{"compound": "TMS-functionalized α-cristobalite SiO₂(101) with 2.4 O-TMS and 2.4 OH per nm²", "system": "B atom (bonded to 3 F, and to O of the surface) of intact adsorbed BF3, adsorbed at an areal density of 0.61/nm²", "method": "HSE06 ΔSCF on r2SCAN+rVV10 geometries", "remark": "its lab check passed, but had no case like this; one of several forms of this termination", "B 1s core-level binding energy (CLBE, from the surface's pre-adsorption vacuum level, aligned to one measured peak) [eV]": 199.93}